Calculated properties

Nb₂O₅ in non-crystalline form, reaction Nb-O + NH3 → Nb-NH2 + H-O of one molecule with one Nb-O bond, at one 2.01 Å bond picked as typical, with the attacked Nb bonded to 5 O, and the leaving O to 3 Nb at angles of 105° and 124° to the bond, with the molecule beside it, before it reacts / r2SCAN+rVV10 (remark: a learned potential made the glass; other bonds change too) / Bader charge on the attacked Nb atom: 2.75 e / net Bader charge on the departing O: -1.20 e / Bader effective charge of the N atom originating from the molecule: -1.26 e / partial charge (Bader) on the transferred H: 0.45 e